Simulation summary

Calculations on rhombohedral GeTe with MGGAC yield a calculated largest energy gap near the Fermi level of 0.714 eV and a calculated energy separation between the highest filled and lowest empty states of 0.714 eV. As measured, it has an optical gap of 0.8 eV (crystalline, approximate absorption edge, probably Burstein-shifted above the true gap). Calculations on a neutral Mg-on-Zn antisite (site 1 of 2) in MgCd4Zn2Te7 [Imm2] (28-atom cell) with r2SCAN yield a calculated largest energy gap near the Fermi level of 1.585 eV and a calculated energy separation between the highest filled and lowest empty states of 1.585 eV. With HSE06+D3(BJ), we obtain for the neutral vacancy (site 1 of 4) in Se [No. 19] (supercell of 32 atoms) a calculated largest energy gap near the Fermi level of 2.183 eV and a calculated energy separation between the highest filled and lowest empty states of 2.183 eV. As measured, undoped Se (P3121) has a band gap of 1.74 eV. With HSE06, we obtain for a Bi-for-Sn substitution in SrSnO3 [No. 63] (1 of 6 replaced) a calculated largest energy gap near the Fermi level of 1.255 eV, a calculated energy separation between the highest filled and lowest empty states of 0.454 eV, a net spin magnetization integrated over the cell of 1 Bohr magnetons and a maximum site-projected spin moment of 0.155 Bohr magnetons. When undoped SrSnO3 (perovskite, Pnma) is measured, the optical gap is 4.06 eV. Calculations on a Be-for-S substitution in orthorhombic InS (1 of 16 replaced) with GW (G0W0 from PBE) (remark: doubtful) yield a calculated largest energy gap near the Fermi level of 1.233 eV and a calculated energy separation between the highest filled and lowest empty states of 1.233 eV. When undoped InS (orthorhombic, Pnnm) is measured, the band gap is 1.9 eV. Calculations on a neutral vacancy on the N sublattice (next to 1 Ge, 2 Si and 1 Zr) in ZrGe2Si3N8 [No. 44] (supercell of 28 atoms) with HSE06 yield a calculated largest energy gap near the Fermi level of 1.095 eV and a calculated energy separation between the highest filled and lowest empty states of 0.000 eV. Calculations on Mo5S3Se7 [No. 8] with HSE06+D3(BJ) yield a calculated largest energy gap near the Fermi level of 1.446 eV and a calculated energy separation between the highest filled and lowest empty states of 1.446 eV. Calculations on Bi substituting for As (site 2 of 2) in B5P2As2Sb [R3m] (1 in 6) with WC yield a calculated largest energy gap near the Fermi level of 0.349 eV and a calculated energy separation between the highest filled and lowest empty states of 0.349 eV. With HSE06, we obtain for CuHg2GaTe4 [I-4] a calculated largest energy gap near the Fermi level of 0.551 eV and a calculated energy separation between the highest filled and lowest empty states of 0.551 eV. Calculations on a sheet of TaOI2 with HISS yield a calculated largest energy gap near the Fermi level of 2.310 eV and a calculated energy separation between the highest filled and lowest empty states of 2.310 eV. With HSE06, we obtain for Ba3Ti2PbO9 [P-3m1] a calculated largest energy gap near the Fermi level of 3.342 eV and a calculated energy separation between the highest filled and lowest empty states of 3.342 eV. With HSE06+D3(BJ), we obtain for a neutral vacancy on the N sublattice (site 1 of 3) in VS2N3Br2 [No. 2] (supercell of 32 atoms) (remark: doubtful: the cells may be in different spin or electronic states, so their differences needn't come from the stated change) a calculated largest energy gap near the Fermi level of 1.497 eV and a calculated energy separation between the highest filled and lowest empty states of 1.497 eV.